Computed values

## monoclinic ZrO2 (space group P21/c), niobium at the zirconium position (NbZr), charge -1, spin 1, about C1 symmetry, nucleus: Zr with 7 O at 2.07 to 2.26 Å, 3.43 Å from the atom with the most spin
r2SCAN on HSE06 geometries results
remark: not checked against measurements
quadrupole coupling eQVzz/h of ⁹¹Zr: -20.7 MHz